Crystal & Space group & Case & Theory & Result \\
\hline
BCo & Cmcm & - & TPSS & N(E) within ~0.2 eV of E$_{F}$ 0.351 states/eV per atom; average Fermi velocity 3.191 10⁵ m/s \\
CaMgAuAl & Cmc21 & - & PBEsol & N(E) within ~0.2 eV of E$_{F}$ 0.436 states/eV per atom; Hill-averaged shear modulus G$_{H}$ 29.10 GPa; E$_{Hill}$ 75.03 GPa; isotropic Poisson ratio (VRH) 0.289; polycrystalline longitudinal sound velocity 4.187 km s⁻¹; shear sound speed (polycrystalline) 2.280 km s⁻¹ \\
Ru$_{2}$Y$_{2}$Zn & Immm & sheared by +2.4% between the [010] and [100] axes & HSE06 & N(E) within ~0.2 eV of E$_{F}$ 0.454 states/eV per atom; ΔE vs. the undeformed cell 1.564 meV/atom; stress in shear 1.046 GPa \\
Pt$_{2}$Ta$_{5}$Zr & P$\bar{4}$m2 & - & HSE06 & N(E) within ~0.2 eV of E$_{F}$ 0.517 states/eV per atom \\
AuCa$_{2}$Pd & P4/mmm & - & LDA & N(E) within ~0.2 eV of E$_{F}$ 0.449 states/eV per atom; average Fermi velocity 6.741 10⁵ m/s \\
Cu$_{4}$Si & I4/m & uniaxial strain ε = +0.75% along [001] & HISS & N(E) within ~0.2 eV of E$_{F}$ 0.166 states/eV per atom; ΔE vs. the undeformed cell 0.240 meV/atom; uniaxial tensile stress (negative in compression) 0.990 GPa \\
CInLuTi$_{2}$ & P4/mmm & - & PBEsol & N(E) within ~0.2 eV of E$_{F}$ 0.718 states/eV per atom; Hill-averaged shear modulus G$_{H}$ 94.23 GPa; E$_{Hill}$ 228.2 GPa; elastic tensor component C$_{11}$ 284.0 GPa; elastic tensor component C$_{12}$ 82.36 GPa; elastic tensor component C$_{13}$ 43.41 GPa \\
Au$_{3}$Pt & Pmm2 & - & HSE06 & N(E) within ~0.2 eV of E$_{F}$ 0.302 states/eV per atom; average Fermi velocity 9.712 10⁵ m/s \\
As$_{2}$BaCu & Cmcm & (001) biaxial strain, ε = -0.5% & HSE12 & N(E) within ~0.2 eV of E$_{F}$ 0.202 states/eV per atom \\
TaZnZr & Cmme & - & LDA & N(E) within ~0.2 eV of E$_{F}$ 0.879 states/eV per atom \\
Cu$_{2}$NiW & Pmmm & in the unit cell of WPt$_{2}$Ni & SOGGA & N(E) within ~0.2 eV of E$_{F}$ 0.836 states/eV per atom; average Fermi velocity 2.863 10⁵ m/s \\
beta1-HV$_{2}$ & - & - & rev-vdW-DF2 & N(E) within ~0.2 eV of E$_{F}$ 0.738 states/eV per atom; average Fermi velocity 3.388 10⁵ m/s \\
ZrRh2Ni & P4/mmm & - & HSE06 & N(E) within ~0.2 eV of E$_{F}$ 0.744 states/eV per atom; average Fermi velocity 4.173 10⁵ m/s; Hill-averaged shear modulus G$_{H}$ 106.3 GPa; E$_{Hill}$ 274.4 GPa; elastic tensor component C$_{11}$ 319.4 GPa; elastic tensor component C$_{12}$ 165.9 GPa \\
BiOTe & I4/mmm & - & SG4 & N(E) within ~0.2 eV of E$_{F}$ 0.137 states/eV per atom \\
Al$_{3}$Rh & Pm$\bar{3}$n & - & SCAN & N(E) within ~0.2 eV of E$_{F}$ 0.152 states/eV per atom \\
ZnCo2In & P4/mmm & - & PBEsol & N(E) within ~0.2 eV of E$_{F}$ 0.758 states/eV per atom; average Fermi velocity 2.844 10⁵ m/s; Hill-averaged shear modulus G$_{H}$ 78.57 GPa; E$_{Hill}$ 203.8 GPa; isotropic Poisson ratio (VRH) 0.297; polycrystalline longitudinal sound velocity 5.340 km s⁻¹ \\
In$_{2}$Sr$_{3}$Zn & P4/mmm & - & r2SCAN & N(E) within ~0.2 eV of E$_{F}$ 0.589 states/eV per atom; polarization-averaged intraband plasma energy 5.015 eV; unscreened plasma energy in the basal plane 5.048 eV; Drude plasma energy ħω_p along the c axis 4.948 eV; ρ$_{0λ}$ averaged over transport directions 14.46 10⁻¹⁶ Ω m²; bulk resistivity × MFP, basal plane 15.11 10⁻¹⁶ Ω m² \\
Pt4GaAl3 & P4/mmm & - & AM05 & N(E) within ~0.2 eV of E$_{F}$ 0.346 states/eV per atom \\
NiTi$_{2}$ & I4/mmm & (001) biaxial strain, ε = -1.2% & r2SCAN & N(E) within ~0.2 eV of E$_{F}$ 0.732 states/eV per atom; average Fermi velocity 3.609 10⁵ m/s; ΔE vs. the undeformed cell 2.435 meV/atom; ⟨σ$_{∥}$⟩ (tension positive) -2.119 GPa \\
CoAu & P4/nmm & - & OFR2 & N(E) within ~0.2 eV of E$_{F}$ 0.759 states/eV per atom; average Fermi velocity 3.577 10⁵ m/s; spin polarization near the Fermi level -65.41 %; maximum site-projected spin moment 1.765 Bohr magnetons \\
CSi$_{4}$ & Imma & - & PBEsol & N(E) within ~0.2 eV of E$_{F}$ 0.145 states/eV per atom \\
ZrFe4Pd & F-43m & - & MS1 & N(E) within ~0.2 eV of E$_{F}$ 0.713 states/eV per atom; spin polarization near the Fermi level -43.80 %; maximum site-projected spin moment 2.452 Bohr magnetons \\
Ni5In & Cmmm & - & PBEsol+SOC & N(E) within ~0.2 eV of E$_{F}$ 1.396 states/eV per atom; maximum site-projected spin moment 0.308 Bohr magnetons; magnitude of the largest atomic orbital magnetic moment 0.031 Bohr magnetons \\
Al$_{3}$Cu & P$\bar{3}$m1 & - & optB88-vdW & N(E) within ~0.2 eV of E$_{F}$ 0.303 states/eV per atom; average Fermi velocity 11.00 10⁵ m/s \\